Formula; Symmetry; Case; Method; Remark; Result
4H-SiC; -; carbon-site oxygen (O_C), 4H polytype, C(h) site, q = +2, no phonon-carrier scattering, defect concentration 1×10²⁰ cm⁻³, directionally averaged; HSE06 (partly with r²SCAN force constants) + T-matrix and Boltzmann transport; the same calculation in r2SCAN missed its lab check on dopants that give free carriers; lattice thermal conductivity at room temperature with defect scattering from the mass difference only 467 W/(m K)
BN; F-43m; interstitial N, charge -1, atom: N with 1 N at 1.31 Å and 2 B at 1.39 Å, part of the defect; PBEsol ΔSCF on r²SCAN geometries; such values missed their lab check; change in nitrogen 1s binding energy from its perfect-crystal value -3.02 eV
H-terminated Si(100)-(2×1) (one H per dimer atom); -; band of the symmetric C-H stretch of CH3 bonded to N (3 modes per cell) at the reacting site after the step Si-H* + Hf(NEtMe)4 → Si-Hf(NEtMe)3* + HNEtMe, 1.2 nm² surface cell; DFT-PBEsol; the product may have lower forms; average bond length for the stretching mode 1.112 angstrom
MoO2Br2 → MoOBr2 + O (gas phase); -; -; ωB97M-V//ωB97X-D3(BJ); "not checked against measurements; unsure, as CCSD(T) disagrees"; bond dissociation energy at 0 K 5.71 eV
oxidation of the Si–Si bond in the silicon cluster model Si(SiH3)2F–SiH3 by aqueous peracetic acid; -; explicit solvation by 3 extra waters, 1 molar etchant, oxidation in more than one elementary step; LC-ωPBE-D3(BJ)/SMD//B3LYP-D4; this method missed its lab check; "overall free-energy barrier ΔG‡ (25 °C, largest climb from the reactants or any earlier minimum) 97.7 kJ/mol; log10 k (Eyring, per bond, k in s⁻¹, 25 °C, 1 M etchant) -4.3"
ZrN; Fm-3m; sheared along [110] on (001), cell otherwise free to relax; DFT-PBEsol; -; "τ_true(γ = 1.4%) 1.73 GPa; τ_true(γ = 3.5%) 4.33 GPa; τ_true(γ = 7%) 8.76 GPa; τ_true(γ = 10.5%) 13.5 GPa; τ_true(γ = 14%) 18.0 GPa; τ_true(γ = 17.5%) 22.2 GPa"
excess oxygen atom in a-Al60Ti40; -; in one cell, at the highest saddle of the easiest endless path, with nearby atoms Al 1.83, Al 1.86, Ti 1.96, Ti 2.47 Å away, without zero-point energy; DFT-r2SCAN; "not checked against measurements; for H in metallic glasses such barriers are mostly above the measured ones; a learned potential made the glass"; "activation energy Qp for permeation from gaseous triplet O2 on a per-atom basis -3.34 eV; activation barrier for diffusion 1.61 eV"
the aqueous conversion of [MoO2(H3SiO4)2(OH)]⁻ (trigonal bipyramidal, singlet, ligand bound by 2 O, protonated at O ×6) to [MoO2(H2SiO4)(H3SiO4)(H2O)]⁻ (octahedral, singlet, ligand bound by 3 O, protonated at O ×5); -; "balanced by liquid water; ligand, in any protonation state: silicate"; PBE0-D3(BJ)/SMD//B3LYP-D4 with no outer waters; not checked against measurements; ΔG°(25 °C) 0.7 kJ/mol